First-principles data

GdIn12Al3F24 (Fmmm), (101) surface by DFT (r2SCAN) (remark: perhaps lowered by a distortion) -> surface formation energy 0.0 J m-2
V7S8 (C2/m) by hybrid DFT (HSE06) -> computed energy band gap 0.7 eV